Simulation summary

r2SCAN+rVV10 gives triclinic MgRu3Os3Al2Si7 (space group P-1) a heat of formation of -0.57 eV atom⁻¹.

r2SCAN+U predicts that monoclinic Li5NiCo3Si3O12 (space group Pc) has a heat of formation of -2.28 eV atom⁻¹.